First-principles data

Calculations on Mg3Zn3W2N8 [Pm] (-1.5% biaxial strain in the (001) plane) with HSE06@PBE yield a theoretical band gap E_g of 4.4 eV.
Calculations on Cu2TeSe [P-6m2] with HSEsol+SOC yield a theoretical band gap E_g of 0.0 eV.